First-principles data

ordered Ta0.125Nb0.875C (P2/m, #10), with the lattice vectors of TaNb7N8
functional: DFT-PBEsol
density of states N(E) averaged over approximately EF ± 0.4 eV: 0.334 states/eV per atom

ordered Hf0.5Ti0.5GeSi (F222, #22), under biaxial strain of +2.4% in the (001) plane, other dimensions fixed
functional: DFT-PBE
density of states N(E) averaged over approximately EF ± 0.2 eV: 0.373 states/eV per atom
E_strain: 14.20 meV atom⁻¹
average in-plane stress (σxx + σyy)/2 (tensile > 0): 5.679 GPa

AgSTeY (Pmm2, #25)
functional: DFT (r2SCAN)
remark: doubtful
me*: 0.49 mₑ

CdCl2-type nickel chloride (R-3m, #166)
functional: DFT (LDA)
remark: without LO-TO splitting
ω_max(Γ): 281 1/cm